crystal, case, method, remark, ΔE_ads for the molecularly adsorbed state (negative = stable) [eV]
a-SiO₂ slab with 4.1 surface OH per nm², "pentakis(dimethylamido)tantalum adsorbed on a full inhibitor layer of (dimethylamino)trimethylsilane (bound by SiMe3(NMe2) + H* → SiC3H9* + C2H7N; 2.8 per nm²), 1.45 nm² supercell", HSE06-D3(BJ)//r²SCAN+rVV10, not checked against measurements; one patch of a glass that a learned potential made; the slab has a lower form, -0.72
amorphous Si₃N₄ surface with 4.3 NH₂ nm⁻² and 4.3 NH nm⁻², "(cyclopentadienyl)tris(dimethylamido)hafnium adsorbed on a full inhibitor layer of acetylacetone (enol) (bound by Hacac + NH2* → C5H7O2* + NH3; 3.4 per nm²), less one molecule per cell,, 1.16 nm² supercell", optB88-vdW//r²SCAN+rVV10, not checked against measurements; one patch of a glass that a learned potential made; the slab has a lower form, -1.16
bare ruthenium(0001), "tricarbonyl(trimethylenemethane)ruthenium adsorbed on a full inhibitor layer of CF3COOH (bound by CF3COOH → C2O2F3* + ½ H2; 6.3 per nm²), 1.57 nm² supercell", r²SCAN+rVV10, not checked against measurements, -0.36
bare tungsten(110), "tris(tert-butoxy)(hydroxy)silane adsorbed, 1.13 nm² supercell", rev-vdW-DF2//r²SCAN+rVV10, this method missed its lab check on desorption; crowded by its periodic images; the adsorbed molecule has a nearly broken bond, -1.57
bare Mo(110), "H2 adsorbed on a full inhibitor layer of hexafluoroacetylacetone (enol) (bound by Hhfac → C5HO2F6* + ½ H2; 2.6 per nm²), 1.54 nm² cell", r²SCAN+rVV10, this method missed its lab check on layers' densities and losses, -0.49
a-HfO₂ slab with 6.7 surface OH per nm², "HfI4 adsorbed on a full inhibitor layer of (dimethylamino)trimethylsilane (bound by SiMe3(NMe2) + H* → SiC3H9* + C2H7N; 2.5 per nm²), 1.19 nm² supercell", optB88-vdW//r²SCAN+rVV10, not checked against measurements; one patch of a glass that a learned potential made, -0.92
amorphous Al2O3 with 7.2 OH per nm², "bis(cyclopentadienyl)dihydridomolybdenum adsorbed on a full inhibitor layer of aniline (bound by aniline + OH* → C6H6N* + H2O; 4.5 per nm²), 1.11 nm² cell", HSE06-D3(BJ)//r²SCAN+rVV10, not checked against measurements; one patch of a glass that a learned potential made; the slab has a lower form, -0.55